First-principles data

Calculations on dolomite-type BaB2TiO6 with HSEsol yield a calculated band gap of 4.19 eV.
Calculations on Na3Fe3PtO8 in #166 with DFT-PBE (remark: not the ground state; doubtful: the cells may be in different spin or electronic states, so their differences needn't come from the stated change) yield a net magnetic moment of 0.94 μB/atom.
Calculations on HfZr2Si3C6 in #157 (using the HfTi2Si3C6 cell parameters) with DFT-PBE (remark: doubtful) yield a hole mass (harmonic mean over directions) of 0.282 m_e.
With DFT-PBE, we obtain for Ca6AuMg in #12 a volume of 34.8 Å³/atom.